Simulation summary

At the HSE level, LiCa7Cu8O16 in Cm shows a largest atomic moment of 0.68 μB and a magnetisation of 0.03 T.
At the r²SCAN level, VRu2 in Immm, #71 shows a density of 10.38 g/cm³, a cohesive energy of 5.77 eV/atom and a states at Fermi level of 1.203 per eV per atom.
According to r²SCAN, Ni3In2Sn in Pmma, #51 has a density of 8.53 g/cm³, an energy above competing phases of 1 meV/atom, a cohesive energy of 3.91 eV/atom and a states at Fermi level of 0.54 per eV per atom.
At the r²SCAN level, Bi3GeVMoO12 in P21/m shows a formation energy of -1.84 eV per atom.
At the GGA-PBEsol level, Zr3NiPt2In2Te in Imm2, #44 shows a formation energy of -0.79 eV per atom.
At the the study of doping limits (r2SCAN+rVV10, against HSE06's band edges) level, LiMg2InTe4 in I-42m shows a p-type doping limit above the valence-band top of 0.89 eV, a n-type doping limit below the conduction-band bottom of 0.82 eV and a lower doping limit of 0.82 eV.
At the r²SCAN level, a neutral In vacancy defect in Cd9In14GeS32 in C2/m, #12 (In-rich regime) shows a formation energy of 4.74 eV.
At the r2SCAN+rVV10 level, Ag2SnTeSe2 in Cmc21, #36 (non-spin-polarized) shows a volume of 29.2 Å³ per atom.
At the GGA-PBEsol level, Mo3NiGe4 in R3, #146 shows a shear modulus of 88 GPa and a Young's modulus of 230 GPa.
At the r²SCAN level, CdAl2O4 (cadmium aluminate) in R-3m, #166 shows a formation energy of -2.54 eV per atom. In experiments on CdAl2O4 (cubic), the formation enthalpy is -1916.9 kJ/mol (298 K).
At the r2SCAN+rVV10 level, CaPbMgI6 in P312 shows a bulk modulus of 15 GPa.
According to r²SCAN, Co3SeS4 in R3m, #160 has a volume of 16.7 Å³ per atom.